Compound; Space group; Method; Conduction-band effective mass [m_e]
magnesium tantalum nitride Mg₂TaN₃; C2/c; HSE06; 0.58
magnesium silver telluride MgAg₂Te₂; P3̄m1; LDA; 0.18
Al7P2AsSb4; R3m; PBEsol; 0.13
AlGeO₃; P3̄1m; r2SCAN; 0.43
KGeO₂H; Cmcm; PBEsol; 0.80
HgLi₂SiS₃Se; Cm; r²SCAN+D3(BJ)-ATM; 0.24
CaSiAs2; I-42d; MS-B86bl; 0.47
sodium platinum iodide Na₂PtI₆; R3̄; r²SCAN+D3(BJ); 1.58